First-principles data

[HSE06 on r2SCAN geometries] amorphous In-Ga-Zn oxide (In:Ga:Zn = 1:3:6), O atom (neighbours Ga at 1.83 Å (which has 3 O), Zn at 1.97 Å (4 O), Zn at 2.01 Å (4 O), Zn at 2.22 Å (4 O); 3.1 Å from the defect) at an O vacancy (charge +1; the missing O was bonded to 1 Ga and 3 Zn; nearest metals Zn at 1.8 Å, Ga at 1.8 Å, Zn at 2.4 Å, Zn at 2.7 Å and Zn at 3.3 Å) (remark: not checked against measurements; a learned potential made the glass; this form is never the stable one in HSE06): oxygen-17 isotropic hyperfine coupling (HFC) = -29.4 MHz, oxygen-17 principal hyperfine parameter A of smallest magnitude = -17.4 MHz, ¹⁷O hyperfine principal value (intermediate in magnitude) = -17.8 MHz, principal ¹⁷O HFCC (largest in magnitude) = -53.0 MHz
[r²SCAN] amorphous In-Ga-Zn-O (In:Ga:Zn = 2:3:1), O atom (neighbours Ga at 1.84 Å (which has 3 O), In at 2.09 Å (5 O), In at 2.15 Å (6 O); 3.53 Å from the defect) at an O vacancy holding one H (charge 0; as H on metal; the missing O was bonded to 1 In and 2 Ga; nearest metals Ga at 1.9 Å, In at 1.9 Å, Ga at 2.1 Å, Ga at 3.1 Å and Ga at 3.6 Å) (remark: not checked against measurements; a learned potential made the glass; this form is never the stable one in HSE06): oxygen-17 isotropic hyperfine coupling (HFC) = -39.8 MHz, oxygen-17 principal hyperfine parameter A of smallest magnitude = -28.1 MHz, ¹⁷O hyperfine principal value (intermediate in magnitude) = -28.5 MHz, principal ¹⁷O HFCC (largest in magnitude) = -62.8 MHz
[LAK on r2SCAN geometries] amorphous InGaZnO4, O atom (neighbours Zn at 1.92 Å (which has 4 O), Zn at 2.05 Å (5 O), In at 2.10 Å (4 O), In at 2.36 Å (6 O); 2.94 Å from the defect) at an O vacancy (charge +1; the missing O was bonded to 2 In, 1 Ga and 1 Zn; nearest metals Zn at 2.2 Å, In at 2.2 Å, In at 2.4 Å, Ga at 2.8 Å and Zn at 3.2 Å) (remark: not checked against measurements; a learned potential made the glass; it may ionize in a larger cell; this form is never the stable one in HSE06): oxygen-17 isotropic hyperfine coupling (HFC) = -61.8 MHz, oxygen-17 principal hyperfine parameter A of smallest magnitude = -50.5 MHz, ¹⁷O hyperfine principal value (intermediate in magnitude) = -51.0 MHz, principal ¹⁷O HFCC (largest in magnitude) = -83.9 MHz
[LAK on r2SCAN geometries] amorphous In-Ga-O with In:Ga = 1:1, O atom (neighbours Ga at 1.98 Å (which has 5 O), In at 2.11 Å (5 O), In at 2.31 Å (5 O), In at 2.33 Å (4 O); 2.78 Å from the defect) at an O vacancy (charge +1; the missing O was bonded to 2 In and 1 Ga; nearest metals In at 2.0 Å, In at 3.0 Å, Ga at 3.1 Å, Ga at 3.2 Å and Ga at 3.3 Å) (remark: not checked against measurements; a learned potential made the glass; this form is never the stable one in HSE06): oxygen-17 isotropic hyperfine coupling (HFC) = -74.7 MHz, oxygen-17 principal hyperfine parameter A of smallest magnitude = -64.4 MHz, ¹⁷O hyperfine principal value (intermediate in magnitude) = -64.7 MHz, principal ¹⁷O HFCC (largest in magnitude) = -95.2 MHz
[LAK on r2SCAN geometries] Ga2O3 (amorphous), O atom (neighbours Ga at 1.85 Å (which has 4 O), Ga at 1.98 Å (5 O), Ga at 2.02 Å (4 O); 2.79 Å from the defect) at an O vacancy holding one H (charge 0; as H on metal; the missing O was bonded to 3 Ga; nearest metals Ga at 1.8 Å, Ga at 2.0 Å, Ga at 2.1 Å, Ga at 3.2 Å and Ga at 3.4 Å) (remark: not checked against measurements; a learned potential made the glass; this form is never the stable one in HSE06): oxygen-17 isotropic hyperfine coupling (HFC) = -104 MHz, oxygen-17 principal hyperfine parameter A of smallest magnitude = -77.0 MHz, ¹⁷O hyperfine principal value (intermediate in magnitude) = -78.0 MHz, principal ¹⁷O HFCC (largest in magnitude) = -157 MHz
[HSE06 on r2SCAN geometries] amorphous In-Ga-O with In:Ga = 1:5, O atom (neighbours Ga at 1.89 Å (which has 4 O), Ga at 1.95 Å (3 O), Ga at 2.02 Å (5 O); 2.61 Å from the defect) at an O vacancy (charge +1; the missing O was bonded to 3 Ga; nearest metals Ga at 1.8 Å, Ga at 2.2 Å, Ga at 2.2 Å, Ga at 2.7 Å and Ga at 3.4 Å) (remark: not checked against measurements; a learned potential made the glass; this form is never the stable one in HSE06): oxygen-17 isotropic hyperfine coupling (HFC) = -82.0 MHz, oxygen-17 principal hyperfine parameter A of smallest magnitude = -71.0 MHz, ¹⁷O hyperfine principal value (intermediate in magnitude) = -72.0 MHz, principal ¹⁷O HFCC (largest in magnitude) = -103 MHz
[HSE06 on r2SCAN geometries] amorphous In-Ga-Zn oxide (In:Ga:Zn = 1:2:1), O atom (neighbours Ga at 1.86 Å (which has 3 O), Ga at 1.99 Å (6 O), In at 2.11 Å (6 O), In at 2.57 Å (5 O); 2.87 Å from the defect) at an O vacancy holding one H (charge 0; as H on metal; the missing O was bonded to 2 Ga and 1 Zn; nearest metals Ga at 1.6 Å, Zn at 2.1 Å, Ga at 2.3 Å, Ga at 3.1 Å and Zn at 3.1 Å) (remark: not checked against measurements; a learned potential made the glass; this form is never the stable one in HSE06): oxygen-17 isotropic hyperfine coupling (HFC) = -38.7 MHz, oxygen-17 principal hyperfine parameter A of smallest magnitude = -27.1 MHz, ¹⁷O hyperfine principal value (intermediate in magnitude) = -27.2 MHz, principal ¹⁷O HFCC (largest in magnitude) = -61.8 MHz
[LAK on r2SCAN geometries] amorphous In-Ga-Zn-O (In:Ga:Zn = 1:3:2), O atom (neighbours Ga at 1.81 Å (which has 4 O), Ga at 1.82 Å (3 O), In at 2.20 Å (6 O); 2.49 Å from the defect) at an O vacancy (charge +1; the missing O was bonded to 1 In and 2 Ga; nearest metals Ga at 1.8 Å, Ga at 1.9 Å, In at 2.7 Å, Zn at 3.4 Å and In at 3.5 Å) (remark: not checked against measurements; a learned potential made the glass; this form is never the stable one in HSE06): oxygen-17 isotropic hyperfine coupling (HFC) = -43.5 MHz, oxygen-17 principal hyperfine parameter A of smallest magnitude = -32.4 MHz, ¹⁷O hyperfine principal value (intermediate in magnitude) = -32.6 MHz, principal ¹⁷O HFCC (largest in magnitude) = -65.5 MHz
[r²SCAN] amorphous In-Ga-Zn-O (In:Ga:Zn = 5:1:6), O atom (neighbours Zn at 1.98 Å (which has 5 O), In at 2.19 Å (4 O), In at 2.23 Å (6 O), In at 2.29 Å (5 O); 3.08 Å from the defect) at an O vacancy (charge +1; the missing O was bonded to 2 In and 2 Zn; nearest metals Zn at 2.0 Å, In at 2.0 Å, In at 2.1 Å, Zn at 2.2 Å and Zn at 3.1 Å) (remark: not checked against measurements; a learned potential made the glass; it may ionize in a larger cell; this form is never the stable one in HSE06): oxygen-17 isotropic hyperfine coupling (HFC) = -60.5 MHz, oxygen-17 principal hyperfine parameter A of smallest magnitude = -47.9 MHz, ¹⁷O hyperfine principal value (intermediate in magnitude) = -48.1 MHz, principal ¹⁷O HFCC (largest in magnitude) = -85.4 MHz
[LAK on r2SCAN geometries] amorphous In-Ga-Zn-O (In:Ga:Zn = 3:2:1), O atom (neighbours Ga at 1.93 Å (which has 4 O), In at 2.25 Å (6 O), Zn at 2.25 Å (5 O), In at 2.32 Å (5 O), In at 2.55 Å (6 O); 2.96 Å from the defect) at an O vacancy (charge +1; the missing O was bonded to 1 In, 1 Ga and 1 Zn; nearest metals In at 2.2 Å, Ga at 2.5 Å, Zn at 2.6 Å, Zn at 2.7 Å and In at 3.4 Å) (remark: not checked against measurements; a learned potential made the glass; it may ionize in a larger cell; this form is never the stable one in HSE06): oxygen-17 isotropic hyperfine coupling (HFC) = -115 MHz, oxygen-17 principal hyperfine parameter A of smallest magnitude = -110 MHz, ¹⁷O hyperfine principal value (intermediate in magnitude) = -111 MHz, principal ¹⁷O HFCC (largest in magnitude) = -123 MHz
[HSE06 on r2SCAN geometries] amorphous In-Ga-Zn-O (In:Ga:Zn = 3:1:1), O atom (neighbours Zn at 1.98 Å (which has 4 O), In at 2.11 Å (5 O), In at 2.18 Å (6 O), Zn at 2.29 Å (5 O); 2.94 Å from the defect) at an O vacancy (charge +1; the missing O was bonded to 3 In; nearest metals In at 2.0 Å, In at 2.1 Å, In at 2.3 Å, In at 3.3 Å and Ga at 3.6 Å) (remark: not checked against measurements; a learned potential made the glass; it may ionize in a larger cell; this form is never the stable one in HSE06): oxygen-17 isotropic hyperfine coupling (HFC) = -72.1 MHz, oxygen-17 principal hyperfine parameter A of smallest magnitude = -63.9 MHz, ¹⁷O hyperfine principal value (intermediate in magnitude) = -64.1 MHz, principal ¹⁷O HFCC (largest in magnitude) = -88.3 MHz
[r²SCAN] amorphous Ga-Zn-O with Ga:Zn = 5:1, O atom (neighbours Ga at 1.84 Å (which has 3 O), Zn at 1.87 Å (4 O), Ga at 1.94 Å (5 O); 2.63 Å from the defect) at an O vacancy (charge +1; the missing O was bonded to 2 Ga and 1 Zn; nearest metals Ga at 1.6 Å, Zn at 2.0 Å, Ga at 2.5 Å, Ga at 2.8 Å and Ga at 3.2 Å) (remark: not checked against measurements; a learned potential made the glass; this form is never the stable one in HSE06): oxygen-17 isotropic hyperfine coupling (HFC) = -76.7 MHz, oxygen-17 principal hyperfine parameter A of smallest magnitude = -66.8 MHz, ¹⁷O hyperfine principal value (intermediate in magnitude) = -67.6 MHz, principal ¹⁷O HFCC (largest in magnitude) = -95.6 MHz